Q: What does hybrid DFT (HSE06) give for a N dopant on an O site (N_O) in wurtzite ZnO (lowest-energy configuration for each charge state) (remark: not checked against measurements)?
A: The ΔE_form at ε_vol = -1.5% (hydrostatic), q = -1, E_F at VBM is 9 meV, the ΔE_form at ε_vol = +1.5% (hydrostatic), q = -1, E_F at VBM is -12 meV, the formation enthalpy change of the defect in charge state -1 with -2% equibiaxial strain in the (001) plane, Fermi energy at the valence-band edge is -13 meV, the formation enthalpy change of the defect in charge state -1 with +2% equibiaxial strain in the (001) plane, Fermi energy at the valence-band edge is 4 meV, the E_form(ε = -1%) − E_form(ε = 0), uniaxial σ ∥ [100], q = -1, E_F = E_V, lowest-energy orientation is -19 meV and the E_form(ε = +1%) − E_form(ε = 0), uniaxial σ ∥ [100], q = -1, E_F = E_V, lowest-energy orientation is -16 meV.

Q: What does hybrid DFT (HSE06) give for Co on Al's site in α-Al2O3 (space group R-3c) (in its lowest form at each charge) (remark: the supercell may bias an open shell's anisotropy; not checked against measurements)?
A: The ΔE_form at ε_vol = -1.5% (hydrostatic), q = +1, E_F at VBM is 0 meV, the ΔE_form at ε_vol = +1.5% (hydrostatic), q = +1, E_F at VBM is 1 meV, the formation enthalpy change of the defect in charge state +1 with -2% equibiaxial strain in the (001) plane, Fermi energy at the valence-band edge is 58 meV, the formation enthalpy change of the defect in charge state +1 with +2% equibiaxial strain in the (001) plane, Fermi energy at the valence-band edge is 139 meV, the ΔE^f (q = +1, E_F = E_v, σ ∥ [100], ε = -1%) is 12 meV and the ΔE^f (q = +1, E_F = E_v, σ ∥ [100], ε = +1%) is 25 meV.

Task: estimate the hybrid DFT (HSE06) result for the Li–B complex (Li_Ga–B_Ga) in wurtzite GaN (lowest-energy configuration for each charge state) (remark: not checked against measurements).
Answer: ΔE_form at ε_vol = -1.5% (hydrostatic), q = -2, E_F at VBM -223 meV, ΔE_form at ε_vol = +1.5% (hydrostatic), q = -2, E_F at VBM 203 meV, formation enthalpy change of the defect in charge state -2 with -2% equibiaxial strain in the (001) plane, Fermi energy at the valence-band edge -583 meV, formation enthalpy change of the defect in charge state -2 with +2% equibiaxial strain in the (001) plane, Fermi energy at the valence-band edge 157 meV, E_form(ε = -1%) − E_form(ε = 0), uniaxial σ ∥ [100], q = -2, E_F = E_V, lowest-energy orientation -184 meV and E_form(ε = +1%) − E_form(ε = 0), uniaxial σ ∥ [100], q = -2, E_F = E_V, lowest-energy orientation -19 meV

Q: What does hybrid DFT (HSE06) give for a Ti dopant on a Zr site (Ti_Zr) in m-ZrO2 (lowest-energy configuration for each charge state) (remark: not checked against measurements)?
A: The formation energy relative to the unstrained crystal at -1.5% hydrostatic volume strain, defect charge 0 is -101 meV, the formation energy relative to the unstrained crystal at +1.5% hydrostatic volume strain, defect charge 0 is 96 meV, the change in defect formation energy at -2% biaxial strain in the (001) plane for charge state 0 is -254 meV, the change in defect formation energy at +2% biaxial strain in the (001) plane for charge state 0 is 184 meV, the ΔE_f (q = 0) at -1% strain under uniaxial stress along [100] is -31 meV and the ΔE_f (q = 0) at +1% strain under uniaxial stress along [100] is 33 meV.